- the gas-phase ion-pair formation e⁻ + SnH3(NMe2) → SnH2(NMe2)⁺ + H⁻ + e⁻: PBE0-D3(BJ)//ωB97X-D3(BJ) (remark: not checked against measurements) thermochemical reaction threshold ΔE(0 K) 8.92 eV